Within r²SCAN+rVV10, P42/nmc Hf0.5Zr0.5O2 containing 6.25 cation% Al, 6.25 cation% Ga and compensating vacancies on 3.12% of O sites (stress-free, one quasi-random Hf14Zr14Al2Ga2O62 cell) (remark: not checked against measurements; the tetragonal cell is distorted, and is tetragonal only on average) is found to have a shortest lattice parameter of the pseudocubic cell of 5.034 angstrom, an intermediate pseudocubic lattice constant of 5.079 angstrom and a length of the longest pseudocubic cell edge of 5.206 angstrom.
Within r2SCAN meta-GGA, amorphous Si3N4 with one added Ge atom (mean over cells' lowest sites) (remark: not checked against measurements; a learned potential made the glass; the guest binds to a flaw of the glass in some cells) is found to have a transition level ε(0/+2) measured from the VBM of 1.24 eV.
CH2CHCH2(a) → CH2CHCH(a) + H(a) on the Si-terminated (111) face of NiSi2 was studied in optB88-vdW//rev-vdW-DF2 (remark: the same calculation in rev-vdW-DF2 missed its lab check), where its barrier height from the adsorbed reactant to the transition state equals 1.61 eV.
Within r²SCAN ΔSCF on r²SCAN+rVV10 geometries, a Cl atom (bonded to Si; Cl-Si 2.05 Å; one of 2 alike) of intact adsorbed Si2Cl6 on clean C54-TiSi2(001) slab (coverage 0.64 per nm²) (remark: not checked against measurements; the thin slab distorts; the surface is metastable, as it has a lower form; partly dissociated, with a bond stretched by over 18%; at best metastable, as a reacted form is lower; a bond of the surface opens; a charge-transfer final state, so the main line may lie higher) is found to have a Cl 2p3/2 binding energy shift relative to Cl bonded to Si in gas-phase Si2Cl6 (work function of the adsorbate-free surface added) of -2.78 eV and a final-state component ΔE_final of the Cl 2p3/2 shift from Cl bonded to Si in Si2Cl6 gas, after addition of the work function of the surface without adsorbate of -1.79 eV.
Within collision-limit rate theory on ωB97M-V//ωB97X-D3(BJ), the gas-phase formation of IrCl(CO)3 and Al(CH2CHCH2)Cl2 from Ir(CH2CHCH2)(CO)3 and AlCl3 via ligand exchange (remark: not checked against measurements; no saddle was found, and the real rate may be far lower; one step's saddle wasn't found in DFT) is found to have a log10 of an upper limit on the rate constant (cm³ molecule⁻¹ s⁻¹) at 100 °C in the high-pressure limit of -18.7, a log10 of an upper limit on the rate constant (cm³ molecule⁻¹ s⁻¹) at 200 °C in the high-pressure limit of -16.4, a log10 of an upper limit on the rate constant (cm³ molecule⁻¹ s⁻¹) at 300 °C in the high-pressure limit of -14.9 and a log10 of an upper limit on the rate constant (cm³ molecule⁻¹ s⁻¹) at 400 °C in the high-pressure limit of -13.8.
Within r²SCAN+rVV10, polar orthorhombic ZrO2 (space group 29) with cation-site Mg at 3.12% and compensating O vacancies on 1.56% of the O sublattice ((111) film at +2% biaxial strain, one quasi-random Zr31MgO63 cell, lowest unconstrained path found for polarization reversal in 32 formula units) (remark: not checked against measurements) is found to have a polarization reversal barrier of 13.9 meV per formula unit.
Within r²SCAN+rVV10//rev-vdW-DF2, CH2CHC(ads) on Rh(111) (remark: the same calculation in rev-vdW-DF2 missed its lab check; the slab's lower magnetic state isn't used) is found to have a ΔE_form (ref. CH4(g) and H2(g)) of 2.78 eV.
Within r²SCAN+rVV10, the reaction Al* + 3 F* + 3 SiBr4(g) → Al vacancy + AlBr3(g) + 3 SiFBr3(g) at a top Al atom (originally bonded to 4 F and 2 O) on AlOF in the amorphous phase (in a rebuilt form of the surface, 1.39 nm² cell) (remark: this method missed its lab check on which materials etch; one site of one small amorphous model) is found to have an energy change of the overall reaction per etched atom of 4.61 eV.
Within r2SCAN meta-GGA, an O atom (bonded to 2 In and 1 Ga; 3.03 Å from the defect) at interstitial H (charge -1; as a hydroxyl; nearest metals Ga at 2.3 Å, Ga at 2.8 Å, In at 2.9 Å, Zn at 2.9 Å and In at 3.3 Å) in a-In–Ga–Zn–O with cation ratio In:Ga:Zn = 2:2:1 (remark: not checked against measurements; a learned potential made the glass; metals trap two of the electrons, and in HSE06 such forms are almost never as stable as charge +1; includes a lasting rearrangement of the glass; without the cell's charged background, about 0.2 eV higher per unit of positive charge; with the core hole its sign may differ) is found to have an initial-state ΔBE(O 1s) vs. the O mean in the defect-free film of 0.14 eV and an O 1s binding energy shift in the initial-state approximation, relative to the same atom without the defect of -0.12 eV.
Within transition-state theory on rev-vdW-DF2//r²SCAN+rVV10, the reaction C3H9Si* + H2O → C3H10OSi + H* at a full inhibitor layer of chlorotrimethylsilane (bound by SiMe3Cl → SiC3H9* + Cl*; 2.0 per nm²) on clean W(110) (1.48 nm² cell, gas at 10 Pa) (remark: r2SCAN+rVV10 missed its lab check on layers' densities and losses; a higher saddle may lie on the way; includes a rearrangement of the surface; with estimated vibrations) is found to have a log10 of net reaction events per site per second at 150 °C, disregarding competing reactions of -5.6, a log10 of net reaction events per site per second at 250 °C, disregarding competing reactions of -2.0, a log10 of net reaction events per site per second at 350 °C, disregarding competing reactions of 0.2 and a log10 of net reaction events per site per second at 450 °C, disregarding competing reactions of 0.7.
Within GGA-PBEsol, the nonpolar orthorhombic Pbcn polymorph of HfO2 at cation fractions of 3.12% La and 3.12% Ta (stress-free, one quasi-random Hf30LaTaO64 cell) (remark: not checked against measurements) is found to have a calculated band gap (counting any defect levels) of 4.22 eV.
Within optB88-vdW//rev-vdW-DF2, the reaction Al(C2H5)(EtCp)* → Al(C2H5)* + (EtCp)* on Al/Ni-terminated NiAl(110) (remark: the same calculation in rev-vdW-DF2 missed its lab check) is found to have a barrier height from the adsorbed reactant to the transition state of 0.42 eV.
substitutional Cl on the O site in amorphous In-Zn-O (In:Zn = 1:2) (at an O site originally bonded to Zn at 2.02 Å, Zn at 2.04 Å, In at 2.09 Å, In at 2.16 Å, Fermi level at the conduction band minimum, against ½Cl2 and ½O2) was studied in DD-PBE0 (remark: a learned potential made the glass; not checked against measurements; one site in one model), where its energy required to form the defect in charge state +1 equals 1.73 eV and its energy required to form the defect in charge state -1 equals 3.69 eV.
InMe3 adsorbed on chlorinated rutile TiO2(110), with 2.6 terminal Cl and 2.6 bridging Cl per nm² (coverage 0.87 per nm², intact) was studied in r²SCAN+rVV10 (remark: partly dissociated, with a bond stretched by over 18%; at best metastable, as a reacted form is lower in r2SCAN+rVV10), where its Bader charge on the adsorbate (net, positive for electron loss) equals 0.32 e and its adsorption-induced vacuum level shift equals -1.14 eV.
Within GGA-PBEsol, Cu on Co's site in hcp Co in P63/mmc is found to have a m_loc (solute) of 0.2 Bohr magnetons and a difference in total spin moment between the defective and perfect supercells, M(defect) − M(perfect) of -1.5 Bohr magnetons.
Within r2SCAN meta-GGA, an O atom (bonded to 1 In, 2 Ga and 1 Zn; to 1 In and 2 Ga without the defect; 3.40 Å from the defect) at an O vacancy holding one H (charge +1; as H on metal; the missing O was bonded to 1 Ga and 2 Zn; nearest metals Zn at 2.1 Å, Ga at 2.2 Å, Zn at 2.5 Å, Zn at 3.3 Å and Ga at 3.8 Å) in reduced-density amorphous InGaZnO4 (ρ = 5.53 g cm⁻³) (remark: such values missed their lab check; a learned potential made the glass; includes a lasting rearrangement of the glass) is found to have an electric quadrupole coupling constant C_Q of the O-17 nucleus of -2.52 MHz and an asymmetry parameter of the nuclear quadrupole interaction of 0.75.
Within B2GP-PLYP-D3(BJ)//ωB97X-D3(BJ), the gas-phase dissociative ionization e⁻ + OiPr → MeCHO + CH3⁺ + 2 e⁻ (parent molecule: isopropoxyl radical) (remark: not checked against measurements) is found to have a minimum energy thermochemically required for the reaction at 0 K of 9.94 eV.
Within r2SCAN meta-GGA, an O atom (bonded to 3 In and 1 Ga; 3.60 Å from the defect) at an O vacancy (charge +2; the missing O was bonded to 4 In; nearest metals In at 2.3 Å, In at 2.3 Å, In at 2.5 Å, In at 2.6 Å and Ga at 3.7 Å) in a-In–Ga–Zn–O with cation ratio In:Ga:Zn = 4:1:1 (remark: such values missed their lab check; a learned potential made the glass) is found to have an electric quadrupole coupling constant C_Q of the O-17 nucleus of 2.97 MHz and an asymmetry parameter of the nuclear quadrupole interaction of 0.46.
the step in which adsorbed TiI4 and adsorbed H react to give adsorbed TiI3 and adsorbed HI on N/Ti-terminated TiN(100) was studied in harmonic transition-state theory on optB88-vdW//rev-vdW-DF2 (remark: the same calculation in rev-vdW-DF2 missed its lab check on barriers; a lower path, on which other bonds change too, may exist; DFT didn't follow the whole path), where its common logarithm of the rate constant of the back reaction in s⁻¹ per site, at 300 °C and unit coverages equals 7.2.
the SOBr2 + O channel of gas-phase SO2Br2 dissociation was studied in ωB97M-V//ωB97X-D3(BJ) (remark: not checked against measurements), where its ΔE_diss(0 K) equals 3.93 eV.
Al substituting for Si at the Σ9 (221)[1-10] symmetric tilt grain boundary in fluorite CoSi2 (substituting for Si 3.6 Å from the boundary plane, one solute atom per 1.27 nm²) was studied in r2SCAN meta-GGA (remark: not checked against measurements), where its segregation energy E_seg (zero: solute substituting in bulk CoSi2, negative: bound) equals -0.10 eV.
the gas-phase dissociative ionization e⁻ + Ta(CH2Ph)Cl4 → TaCl4 + CH2Ph⁺ + 2 e⁻ was studied in B2GP-PLYP-D3(BJ)//ωB97X-D3(BJ) (remark: not checked against measurements), where its minimum energy thermochemically required for the reaction at 0 K equals 9.40 eV.
Within r²SCAN+rVV10, antipolar orthorhombic (Pbca) HfO2 with Sr on 3.12% of the cation sites and compensating vacancies on 1.56% of the O sites (clamped to the polar phase's (001) plane at +1% biaxial strain, in its own lowest orientation, one quasi-random Hf31SrO63 cell) is found to have a cell volume per cation of 33.40 Å3 and a mean in-plane stress (tensile positive) of 2.3 GPa.
The (111) surface of Mo3Si in Pm-3n (outer planes as cut: Mo3/Si/Mo3/Si at depths of 0.0/0.7/1.4/2.1 Å) was studied in optB88-vdW//rev-vdW-DF2 (remark: not checked against measurements), where its E_vac − E_F equals 4.27 eV.
wurtzite AlN with Sc on 41.7% of the cation sites ((0001) film at 0% biaxial strain, one quasi-random Al28Sc20N48 cell) was studied in r2SCAN meta-GGA (remark: the same calculation in r2SCAN+rVV10 missed its lab check; functionals disagree widely), where its electromechanical coupling coefficient k_t² equals 25.2 %.
Within r²SCAN+rVV10, HfI4 on an initially clean (110) surface of RuO2 (coverage 0.85 per nm², reacted: split into HfI3 (on O and Ru) and I (on Ru), 1 Hf-I bond opened) (remark: this method missed its lab check; the slab's magnetism is unchecked; the slab's magnetism is probably much exaggerated; other products may be lower) is found to have an E_ads for reactive adsorption from the gas phase (negative if exothermic) of -5.16 eV.
the gas-phase reaction AlH2(NEtMe) → AlH2 + NEtMe was studied in a collision-limit estimate on CCSD(T)//PBE0-D3(BJ) (remark: not checked against measurements), where its log10 of an upper bound on the high-pressure rate constant in s⁻¹ at 200 °C equals -25.3, its log10 of an upper bound on the high-pressure rate constant in s⁻¹ at 300 °C equals -17.6 and its log10 of an upper bound on the high-pressure rate constant in s⁻¹ at 400 °C equals -12.3.
Within r²SCAN+rVV10, TDMAH adsorbed on clean Ta(110) (coverage 0.81 per nm², intact) is found to have a Bader charge on the adsorbate (net, positive for electron loss) of -0.63 e and an adsorbate-induced work-function shift, Δφ of -1.82 eV.
A native oxygen interstitial in C-type Y2O3 (charge +1, spin 1/2, about C1 symmetry, nucleus: O with 4 Y at 2.26 to 2.35 Å, 2.85 Å from the atom with the most spin) was studied in HSE06 hybrid DFT, where its smallest-magnitude principal value of the ¹⁷O hyperfine tensor equals 0.55 MHz, its ¹⁷O principal hyperfine coupling constant (middle by magnitude) equals 0.66 MHz, its ¹⁷O HFC principal value A_ii (greatest in magnitude) equals -14.3 MHz and its core spin-polarisation contribution to A_iso(¹⁷O) equals 4.11 MHz.
Within transition-state theory on RPBE//r²SCAN+rVV10, the ligand transfer O* + Hacnac → O-H* + acnac* (acnac = 4-iminopent-2-en-2-olate), which hands acnac to a top Zr atom (originally bonded to 6 O) on clean m-ZrO2(-111) (1.33 nm² cell) (remark: not checked against measurements; the barrier may be largely the molecule's release from another site) is found to have a log10 of the kinetic constant in s⁻¹ for the adsorbed molecule passing over the barrier at 150 °C of 7.6, a log10 of the kinetic constant in s⁻¹ for the adsorbed molecule passing over the barrier at 250 °C of 8.6 and a log10 of the kinetic constant in s⁻¹ for the adsorbed molecule passing over the barrier at 350 °C of 9.3.
an isolated pair of neutral Cd and Ta atoms (lowest electronic state found, positive if the Ta end is positive) was studied in scalar-relativistic r²SCAN, where its dipole at 1.5 Å internuclear separation equals 2.81 D, its dipole at 1.6 Å internuclear separation equals 2.46 D, its dipole at 1.8 Å internuclear separation equals 1.73 D, its dipole at 2 Å internuclear separation equals 1.04 D, its dipole at 2.2 Å internuclear separation equals 0.49 D and its dipole at 2.4 Å internuclear separation equals 1.05 D.
Within PBE0-D3(BJ)//ωB97X-D3(BJ), the gas-phase dissociative ionization e⁻ + AcOnBu → CH3CH2CH2CHOC(O)CH3⁺ + H + 2 e⁻ (parent molecule: butyl acetate) is found to have a minimum energy thermochemically required for the reaction at 0 K of 10.52 eV.